{"formula": "the Σ53 (6-41)[11-2] symmetric tilt grain boundary in fcc Ir", "xc": "LAK + Landauer transport", "remark": "the same calculation in r2SCAN missed its lab check", "RA [fΩ m²]": 0.576, "mean reflection coefficient for electrons [%]": 53.5, "Landauer G/A [×10¹⁵ S/m²]": 0.9300}
{"formula": "pair of neutral Na and Sn atoms in vacuum", "case": "lowest electronic state found, relative to the separate atoms", "xc": "scalar-relativistic CCSD(T)", "remark": "not checked against measurements", "interaction potential at an internuclear distance of 0.6 Å [eV]": 608.7, "interaction potential at an internuclear distance of 0.7 Å [eV]": 373.1, "interaction potential at an internuclear distance of 0.8 Å [eV]": 241.0, "interaction potential at an internuclear distance of 0.9 Å [eV]": 155.0, "interaction potential at an internuclear distance of 1 Å [eV]": 97.71, "interaction potential at an internuclear distance of 1.1 Å [eV]": 62.13}
{"formula": "gaseous AsClBr2", "case": "name: dibromochloroarsine", "xc": "ωB97M-V//ωB97X-D3(BJ)", "contribution of bromine 4p atomic orbitals to the molecular orbital that loses an electron on vertical ionization [%]": 54, "contribution of arsenic 4p atomic orbitals to the molecular orbital that loses an electron on vertical ionization [%]": 19, "contribution of chlorine 3p atomic orbitals to the molecular orbital that loses an electron on vertical ionization [%]": 14, "contribution of arsenic 4s atomic orbitals to the molecular orbital that loses an electron on vertical ionization [%]": 12, "RMS radius of the vertically ionized orbital [Å]": 2.2}
{"formula": "dissociative electron attachment to gas-phase CoF(CO)3 yielding F⁻ and Co(CO)3", "xc": "PBE0-D3(BJ)//ωB97X-D3(BJ)", "remark": "not checked against measurements; a ground state's spin is unsure", "Eth (thermochemical, 0 K) [eV]": 0.89}
{"formula": "gas-phase reaction Si(CH3)3(OCH3) + Si(NH2)(OSiH3)3 → Si(CH3)3(NH2) + Si(OCH3)(OSiH3)3", "case": "second reactant: a molecular model of an amino group on oxide; surface modeled: silicon oxynitride", "xc": "transition-state theory with Eckart tunneling on r2SCAN-D4//ωB97X-D3(BJ)", "remark": "not checked against measurements", "log10 of the high-pressure-limit rate constant (cm³ molecule⁻¹ s⁻¹) at 100 °C": -30.8, "log10 of the high-pressure-limit rate constant (cm³ molecule⁻¹ s⁻¹) at 200 °C": -28.3, "log10 of the high-pressure-limit rate constant (cm³ molecule⁻¹ s⁻¹) at 300 °C": -26.6, "log10 of the high-pressure-limit rate constant (cm³ molecule⁻¹ s⁻¹) at 400 °C": -25.4}
{"formula": "amorphous ternary oxide containing indium and zinc in a mole ratio of 1 to 5", "case": "O atom (bonded to 4 Zn; 2.95 Å from the defect) at an O vacancy holding one H (charge +1; as H on metal; the missing O was bonded to 1 In and 3 Zn; nearest metals Zn at 1.9 Å, Zn at 2.0 Å, In at 2.4 Å, Zn at 2.8 Å and Zn at 3.1 Å)", "xc": "r²SCAN", "remark": "such values missed their lab check; a learned potential made the glass", "¹⁷O quadrupolar coupling constant C_Q [MHz]": 2.02, "EFG tensor asymmetry": 0.62}
{"formula": "amorphous ternary oxide containing indium and zinc in a mole ratio of 1 to 1", "case": "Zn atom (with a share of the trapped electrons; neighbours O at 1.93, 1.94 and 2.04 Å; nearest metal In at 2.82 Å; 1.92 Å from the defect) at an O vacancy (charge 0; the missing O was bonded to 3 In and 1 Zn; nearest metals Zn at 1.9 Å, In at 2.1 Å, In at 2.2 Å, In at 2.7 Å and Zn at 3.3 Å)", "xc": "r²SCAN", "remark": "a learned potential made the glass; the structure isn't a minimum in HSE06; it may ionize in a larger cell", "change in atomic-sphere s occupancy Δns (same atom, with the defect minus without)": 0.05}
{"formula": "bare (0001) face of cobalt", "case": "reaction Ru(EtCp)2 → C14H17Ru* + H* (by C-H scission; Ru(EtCp)2 = bis(ethylcyclopentadienyl)ruthenium) at a full inhibitor layer of aniline (bound by aniline → C6H6N* + ½ H2; 2.0 per nm²), 1.47 nm² cell", "xc": "r2SCAN+rVV10", "remark": "the inhibitors move aside, over an unknown barrier", "transition-state C–H distance (reacting atoms) [Å]": 1.57, "transition-state H–Co distance (reacting atoms) [Å]": 1.57, "transition-state C–Co distance (reacting atoms) [Å]": 2.01}
{"formula": "monolayer MoS2 on a polar monolayer of α-In2Se3-type Al2Se3", "case": "2×2 on √3×√3 cells, rotated by 30°, the polar layer strained to fit, the polar layer's dipole towards MoS2, which lies on its fourfold side", "xc": "HSE06 on r2SCAN+rVV10 geometries", "remark": "not checked against measurements", "calculated VBM–CBM gap [eV]": 0.73}
{"formula": "aqueous conversion of [CeCl(OH)(H2O)6]⁺ (dodecahedral, doublet) to [CeCl(OH)(H2O)4]⁺ (octahedral, doublet)", "case": "balanced by liquid water", "xc": "PBE0-D3(BJ)/SMD//B3LYP-D4 with no outer waters", "remark": "not checked against measurements", "standard free energy change ΔG° at 25 °C [kJ mol⁻¹]": 2.1}
{"formula": "InP", "sg": "F-43m", "case": "Ca on In's site at the coherent twin boundary on (111), a rotation twin, charge -1, relative to its site in the bulk on the polar fault's lower-energy side", "xc": "PBEsol on rescaled r2SCAN geometries (VASP)", "remark": "not checked against measurements; uncertain by about 0.005 eV from the potential step across the fault", "E_site (hexagonal stacking, 1.3 Å from the fault midplane toward the anion face) [eV]": -0.035, "segregation energy in a cubic-stacked layer 2.1 Å from the fault centre towards the cation face [eV]": -0.025}
{"formula": "a 5-layer stack of WS2 in AbA BaB AcA CbC BcB stacking", "case": "sites lettered from the bottom, anions in capitals", "xc": "LDA", "remark": "not checked against measurements", "vacuum-aligned VBM (upper-side vacuum) [eV]": -5.338, "CBM energy referenced to the top-surface vacuum level [eV]": -4.437}